Calculated properties

According to DFT-HSE06, Zr substituting for Ta in TaNbNi2Al4 (Cm) (1 in 4) has a substitutional energy of -1.29 eV.
According to DFT-PBEsol, Hf substituting for Co in L10 CoPt (P4/mmm) (1 in 16) has a substitutional energy of -2.44 eV.